Calculated properties

- bromellite (BeO), B substitutional on Be (B_{Be}), q = -1, B displaced from the lattice site after relaxation: r2SCAN boron–oxygen separation (2 closest O atoms neighbouring B or its initial position) 1.53 Å, k_stretch(B–O) for the 2 nearest O neighbouring B or its starting site 9.9 eV/Å², distance r(B–O) to the 3rd nearest of the O atoms adjacent to B or to its site before relaxation 1.57 Å, radial force constant for the 3rd shortest B–O contact (counting O atoms neighbouring B or its unrelaxed site) 5.9 eV/Å², boron–beryllium separation (2 closest Be atoms neighbouring B or its initial position) 1.85 Å, k_stretch(B–Be) for the 2 nearest Be neighbouring B or its starting site 9.6 eV/Å²